Calculated properties

Fe8Co2Ga [C2/m] by DFT (r2SCAN) -> mass per unit volume 8.15 g/cm^3, formation energy ΔE_cp relative to the most competing phases 32 meV atom⁻¹, cohesion energy 4.62 eV per atom
(111) BiReO4 surface [Cmcm, No. 63] by DFT (r2SCAN) -> work function Φ 4.50 eV
Ba5SbTe2I2 [C2/m] by r2SCAN+rVV10 -> bulk modulus B_0 29 GPa
CoOs [Pmma, No. 51] by DFT (r2SCAN) -> volume per atom 12.3 Å³ per atom
Fe2Co3Al [P-3m1, No. 164] by DFT (r2SCAN) -> calculated E_gap 0.00 eV
Fe4Zn [R-3m, No. 166] by DFT (r2SCAN) -> volume per atom 12.0 Å³ per atom
As3Se2 [R-3m, No. 166] by r2SCAN+rVV10 -> volume per atom 22.4 Å³ per atom
(210) SmPtGa surface [Pnma, No. 62] by DFT (r2SCAN) -> work function Φ 3.48 eV
Zr4TlC3 [R-3m] by DFT (r2SCAN) -> rms group velocity of electrons at the Fermi energy 5.49 10⁵ m/s, a-axis plasma frequency 3.60 eV, plasma energy along the b direction 3.60 eV, ω_p (E ∥ c) 2.64 eV
Hf4N3 [R-3m, No. 166] by r2SCAN with the coupling to phonons -> linear specific heat coefficient at the r2SCAN level 7.35 mJ/(mol K²)
pyrite-type PbO2 by Boltzmann equation in r2SCAN (remark: without scattering by electrons) -> κ_L,max/κ_L,min at 300 K (r2SCAN, BTE) 1.00, lattice contribution to the thermal conductivity along the least conducting axis at 300 K, calculated by solving the BTE with the r²SCAN functional 4.78 W m-1 K-1, directionally averaged lattice contribution to the thermal conductivity at 300 K (DFT, r2SCAN) 4.8 W m-1 K-1
Fe6CoGe [P4/mmm] by DFT (r2SCAN) -> largest local moment 2.79 Bohr magnetons, magnetization 2.18 T, absolute spin polarisation at the Fermi level 43 %, energetic preference for ferromagnetism over the lowest-lying alternative ordering 74 meV per magnetic atom
LiCu4FeO8 [F-43m] by r2SCAN+U -> bulk modulus B_0 159 GPa
ZrMn6Ga2Sn4 [P6/mmm, No. 191] by r2SCAN+DMFT at 600 K with a fixed double counting -> DMFT-calculated visible light transmission (VLT) through a 10 nm metal layer 21 %, calculated paramagnetic-state gap in the dynamical mean-field theory calculation of optical properties 0.0 eV, optical spectral weight ratio SW_DMFT/SW_band (0.5 eV cutoff) 66 %, DMFT absorption coefficient at 5000 nm 20.9 per μm, DMFT-calculated reflectivity R at λ = 5000 nm 79 %, share of incident solar energy absorbed by a flat surface in DMFT 44 %
Zn5TeSe4 [P3m1], start: r²SCAN, carriers: electrons by G0W0@r2SCAN, with spin-orbit coupling where it matters, averaged at 300 K, over all directions -> average electron effective mass (G0W0) 0.146 mₑ
Co3Zn5 [Cmmm, No. 65] by DFT (r2SCAN) -> formation enthalpy 0.00 eV per atom
Mn3O2F4 [P42/mnm] by r2SCAN+U (remark: without scattering by spins) -> BTE-calculated LTC along the a axis at 300 K using r2SCAN+U 6.55 W m-1 K-1, lattice thermal conductivity along the b axis at 300 K (BTE, r2SCAN+U) 6.55 W m-1 K-1, c-axis lattice thermal conductivity at 300 K from the Boltzmann transport equation with r2SCAN+U 11.34 W m-1 K-1, r2SCAN+U Boltzmann-transport lattice thermal conductivity κ_l along the highest-κ direction at 300 K 11.34 W m-1 K-1, directionally averaged isotopically pure lattice thermal conductivity κ_lat at 300 K from the Boltzmann transport equation with r²SCAN+U 8.16 W m-1 K-1
perovskite LaTiO3 [Pnma, No. 62] by r2SCANh -> formation enthalpy -3.58 eV per atom
Cr2SnSeO8 [Cmmm, No. 65] by Boltzmann equation in r2SCAN+U (remark: without scattering by spins) -> ratio of maximum to minimum directional lattice thermal conductivity at 300 K from the Boltzmann transport equation with r2SCAN+U 2.02, κ_lat along the lowest-conductivity axis (T = 300 K, BTE, r²SCAN+U) 18.38 W m-1 K-1, r2SCAN+U direction-averaged lattice thermal conductivity κ_L at 300 K 27.8 W m-1 K-1
FeSbTe [P21/c, No. 14] by r2SCAN+rVV10 -> modulus of rigidity (G) 86 GPa, elastic modulus 204 GPa
CoRu3 [P63/mmc, No. 194] by revTPSS -> volume per atom 12.5 Å³ per atom
Zn4TeSe3 [R3m] by HSEsol -> formation enthalpy -0.77 eV per atom
KBa2Bi3O9 [P-3m1, No. 164] by DFT (r2SCAN) -> volume per atom 16.0 Å³ per atom
YInSn2 [Cmmm, No. 65] by DFT (r2SCAN) -> mass per unit volume 6.86 g/cm^3, formation energy ΔE_cp relative to the most competing phases 49 meV atom⁻¹, cohesion energy 3.71 eV per atom, D(E_F) 0.56 per eV per atom